Computed values

When CdRhPuO6 (P-31c) is calculated with r2SCAN+U, the volume per atom is 12.9 Å³/atom.
When Ta4Nb3Zn (P4/mmm) is calculated with r2SCAN, the shortest Ta–Zn distance is 2.78 angstrom and the shortest Ta–Nb distance is 2.83 angstrom.
When Dy2C3O9 (I213, #199) is calculated with HSE06 (remark: 4f levels left out), the calculated band gap E_g is 7.77 eV.
When MnRhAl2 (P4/mmm) is calculated with r2SCAN, the colour parameter L* is 78, the CIE a* is 2, the colour coordinate b* is 4 and the chroma C* is 4.
We ran r2SCAN on CaCo6Sb4 (P-6m2) and found that its total spin moment (SOC included) is 6.54 μB per formula unit.
When Rh3Zn3Sb (R-3m) is calculated with r2SCAN, the electronic DOS at the Fermi energy is 0.49 per eV per atom.
We ran r2SCAN on the Ba-Ag-Ga compound Ba5AgGa2 (I4/mcm, #140) and found that its Ga 4p orbital occupancy per atom is 3.1 and its barycentre of the filled part of the Ga 4p band referenced to the Fermi energy is -1.14 eV.
When C15H15IN2O4 (Cc, #9) is calculated with r2SCAN+rVV10, the shortest C–I distance is 2.10 angstrom.
When Ni4AlSi2 (P21/m) is calculated with r2SCAN, the spectral width of the hyperbolic regime is 0.00 eV and the average interband contribution to Im(ε) in the 800–2500 nm range is 37.
We ran r2SCAN+rVV10 on C26H16N8O4 (P-1, #2) and found that its E_f is -0.12 eV atom⁻¹.
When the Ti-Zn-Al compound Ti6ZnAl5 (Cmmm, #65) is calculated with r2SCAN, the Ti-3d N(E_F) per eV per Ti atom is 0.71, the Zn-3d N(E_F) per eV per Zn atom is 0.017 and the Al-3p N(E_F) per eV per Al atom is 0.16.
We ran r2SCAN on the rubidium silver lutetium fluoride Rb2AgLuF6 (I4/m, #87) and found that its Rb 4p orbital occupancy per atom is 6.0, its band center ε_4p − E_VBM of occupied Rb states is -9.59 eV, its Ag 4d orbital occupancy per atom is 10, its band center ε_4d − E_VBM of occupied Ag states is -0.72 eV, its Lu 5d orbital occupancy per atom is 1.1 and its band center ε_5d − E_VBM of occupied Lu states is -4.29 eV.